Computed values

compound	space group	case	method	remark	result
clean Si(001)-(2×1) surface	-	band of the Ge-H stretch of GeH3 bonded to Si (the lower in wavenumber of 2 such; one mode per cell) at the reacting site after the step GeH4(g) → GeH3* + H* (at the two atoms of one dimer (bare Si and bare Sn)), 2.4 nm² supercell	rev-vdW-DF2	the product may have lower forms	mean bond length ⟨r⟩ of the stretching bonds 1.545 Å
Fe on N's site in free-standing monolayer h-BN	-	-	r2SCAN+rVV10	-	equilibrium charge state at midgap 0.00 e
HfZrO4	Pc	Ta on Hf's site, net spin 0 μB at charge -3 and 1 μB at charge -4	r2SCAN	one charge would lose its carrier to a band; such energies were too low in their lab check	vertical electron photoionization energy of the defect in charge state -4 0.93 eV
substitutional Ir on one Al site 2.3 Å below the Al-terminated θ-CuAl₂(001) surface	-	-	rev-vdW-DF2	this method missed its lab check on pure metals	reaction energy ΔE for host + Ir(s) → Ir-substituted host + Al(s) -0.61 eV; E_segr from a like site at 4.7 Å depth to this site (negative if exothermic) -0.05 eV
gaseous SnCl(OH)	-	name: chloro(hydroxo)tin	G0W0@ωB97X-D3(BJ)//ωB97X-D3(BJ)	not checked against measurements	binding energy of occupied level 2, counted from the highest, with levels of like energy grouped 11.4 eV; binding energy of occupied level 3, counted from the highest, with levels of like energy grouped 11.4 eV; binding energy of occupied level 4, counted from the highest, with levels of like energy grouped 12.0 eV; binding energy of occupied level 5, counted from the highest, with levels of like energy grouped 12.3 eV; binding energy of occupied level 6, counted from the highest, with levels of like energy grouped 14.8 eV; binding energy of occupied level 7, counted from the highest, with levels of like energy grouped 17.1 eV
reactant complex of the gas-phase protolysis Al(CH3CH(CH3)O)(CH3)2 + CH3C(O)OH → Al(CH3C(O)O)(CH3)2 + CH3CH(CH3)OH	-	singlet spin state	ωB97X-D3(BJ)	-	H-O internuclear distance for the bond formed in going from reactants to products 2.50 Å; H-O Mayer bond order (bond formed by the reaction) 0.00
4H-SiC	P6₃mc, no. 186	Ti_Si-C_Si, 4H polytype, charge -1, spin 1/2, on the quasi-cubic site of Si and the quasi-cubic site of Si, about C1 symmetry, nucleus: Si with 4 C at 1.84 to 1.91 Å, 3.01 Å from the atom with the most spin	HSE06	-	spin density integrated over the atom's Voronoi cell 0.008 electrons; net s-electron spin within the atom's projector augmented-wave sphere 0.001 electrons; integrated d spin density inside the atomic PAW sphere 0.001 electrons
product complex for the gas-phase ligand-exchange reaction SiCl₂(CH₃)₂ + Al(CH₃)₃ → SiCl(CH₃)₃ + Al(CH₃)₂Cl	-	singlet spin state	ωB97M-V//ωB97X-D3(BJ)	not checked against measurements	enthalpy at 298 K with respect to the infinitely separated reactants -121.9 kJ/mol
Ta(110) bearing 7.3 terrace F per nm²	-	etch step *TaO + *F → TaOF(g) (the Ta is an adatom, and takes F from the terrace), surface unit cell of 1.23 nm²	RPBE//r2SCAN+rVV10	not checked against measurements	activation energy 0.24 eV; barrier for the reverse step, starting from the adsorbed products 0.38 eV; overall activation energy with desorption included, taken as the largest climb from any state to a later one 3.85 eV
metal–ferroelectric–metal stack (P4mm PbTiO₃ (001) film, IrO₂ (110) electrodes with O termination, short-circuited)	-	11 cation planes thick, ending in PbO, rutile IrO2 strained to fit the film, single domain, at the interface that the polarization points away from	r2SCAN+rVV10	not checked against measurements; an electrode reconstructed; an interface reacted	distance between the film's outermost cation plane and the first electrode plane 1.82 Å; corrugation of the electrode plane nearest the film 0.82 Å; σ_Bader (electrode half next to the interface) 0.03 e/nm²; mean O Bader charge (outermost O sites of the film) -1.02 e; height of the film's outermost O atom relative to its last cation plane 1.96 Å
monoclinic HfO₂	-	Oᵢ-Sn_Hf, charge -1, spin 1/2, about C1 symmetry, nucleus: Sn with 7 O at 2.03 to 2.29 Å, part of the defect, 3.62 Å from the atom with the most spin	PBEsol on HSE06 geometries	this charge is never the stable one	spin density integrated over the atom's Voronoi cell 0.000 electrons
Zr(CH3)Cl3 adsorbed on Al-terminated D023-ZrAl3(110)	-	-	r2SCAN+rVV10//rev-vdW-DF2	the same calculation in rev-vdW-DF2 missed its lab check	E_f (vs. Zr(s), CH₄(g), HCl(g), H₂(g)) -6.27 eV